First-principles data

Calculations on a single adatom of Bi at a step of type A (square microfacet) on Zn(0001) with transition-state theory on RPBE with r2SCAN+rVV10's prefactor (remark: the same calculation in r2SCAN+rVV10 missed its lab check on barriers; only a scale, as the barrier is under 3 kT) yield a Γ_ex per path for step descent at 25 °C of 2.3e+11 s⁻¹, a Γ_ex per path for step descent at 100 °C of 3.4e+11 s⁻¹, a Γ_ex per path for step descent at 250 °C of 5.1e+11 s⁻¹ and a Γ_ex per path for step descent at 400 °C of 6.3e+11 s⁻¹. Calculations on one Sn adatom at the triangular-microfaceted B step of the Ti(0001) surface with transition-state theory on RPBE with PBEsol's prefactor (remark: the same calculation in r2SCAN+rVV10 missed its lab check on barriers; the adatom is metastable, as it's lower once it enters or rearranges the surface; the prefactor is assumed, and may be tenfold off) yield a Γ_ex per path for step descent at 25 °C of 1.2e+10 s⁻¹ and a Γ_ex per path for step descent at 100 °C of 3.2e+10 s⁻¹. With transition-state theory on RPBE with r2SCAN+rVV10's prefactor, we obtain for a single Cr adatom at a densely packed step edge of Au(100) (remark: the same calculation in r2SCAN+rVV10 missed its lab check on barriers; the prefactor is assumed, and may be tenfold off) a Γ_ex per path for step descent at 25 °C of 3.5e+09 s⁻¹, a Γ_ex per path for step descent at 100 °C of 1.5e+10 s⁻¹, a Γ_ex per path for step descent at 250 °C of 7.3e+10 s⁻¹ and a Γ_ex per path for step descent at 400 °C of 1.8e+11 s⁻¹. Calculations on a single Mn adatom at a densely packed step edge of Ta(110) with transition-state theory on RPBE with PBEsol's prefactor (remark: the same calculation in r2SCAN+rVV10 missed its lab check on barriers; functionals disagree on its spin; the prefactor is assumed, and may be tenfold off) yield a Γ_ex per path for step descent at 25 °C of 4.8 s⁻¹, a Γ_ex per path for step descent at 100 °C of 1100 s⁻¹, a Γ_ex per path for step descent at 250 °C of 520000 s⁻¹ and a Γ_ex per path for step descent at 400 °C of 1.6e+07 s⁻¹.